Computed values

| Crystal | Space group | Method | Result |
|---|---|---|---|
| Er4Sb3 | I-43d, No. 220 | r2SCAN+rVV10 | second-order elastic constant C11 139 GPa; second-order elastic constant C12 46.5 GPa; second-order elastic constant C44 29.8 GPa |
| NpLiF6 | Fm-3m, No. 225 | HSE06 | computed band-gap energy 3.44 eV |